First-principles data

A surface O atom (bonded to 5 Al; 2.2 Å below the adsorbate-free surface's top heavy atom; one of 3 alike) beside reacted SiH3Cl (split into SiH3 (on O) and Cl (on Al)) on bare α-Al2O3(0001) (coverage 0.73 per nm²) was studied in r2SCAN+rVV10 (remark: other products may be lower), where its shortest O–Al bond length equals 1.87 Å and its longest O–Al bond length equals 2.18 Å.